According to r2SCAN meta-GGA, GaScSiO₅ (space group No. 2) has an atomic volume of 10.8 Å^3/atom.